Simulation summary

r2SCAN meta-GGA run on SiTe2 (silicon ditelluride) [I-4] finished: mean atomic volume = 49.1 Å³/atom
r2SCAN meta-GGA run on ordered CdSe0.25S0.75 [R-3m] finished: mean atomic volume = 20.9 Å³/atom
r2SCAN meta-GGA run on Mo6CdB6 [I-4m2] finished: mean atomic volume = 11.1 Å³/atom
r2SCAN meta-GGA run on Ca3Zn3Al10Te20 [P1] finished: mean atomic volume = 31.6 Å³/atom
r2SCAN meta-GGA run on Mg2ZnN2 [P6_3/mmc] finished: mean atomic volume = 13.7 Å³/atom
r²SCAN+rVV10 run on OsInGa2 [Pmn21] finished: mean atomic volume = 19.3 Å³/atom
HSE06 hybrid DFT run on TiSn2 [P6_222] finished: mean atomic volume = 20.5 Å³/atom
r2SCAN meta-GGA run on Na2PtAu3 [R-3m] finished: mean atomic volume = 19.5 Å³/atom
r2SCAN meta-GGA run on LiAl5Sb4Te2 [C2] finished: mean atomic volume = 29.6 Å³/atom
r2SCAN meta-GGA run on PdSbO4 [P2_12_12] finished: mean atomic volume = 11.4 Å³/atom
vdW-DF-cx run on Pd8Cu7In3 [Cmmm] finished: mean atomic volume = 14.3 Å³/atom
r2SCAN meta-GGA run on Ni9Zn2Ga6Al [P1] finished: mean atomic volume = 11.8 Å³/atom
r2SCAN meta-GGA run on CsHf2Te3 [P-6m2] finished: mean atomic volume = 32.6 Å³/atom
r2SCAN meta-GGA run on KAu3Pb6 [P21/m] finished: mean atomic volume = 28.1 Å³/atom
r²SCAN+rVV10 run on TlGeCl3 [Pna2_1] finished: mean atomic volume = 28.6 Å³/atom
r2SCAN meta-GGA run on NaNiSi2O6 [C2/c] finished: mean atomic volume = 10.5 Å³/atom